Computed values

* cubic Mn6IrGa (No. 225): r2SCAN meta-GGA shear modulus 65 GPa, Young's modulus 147 GPa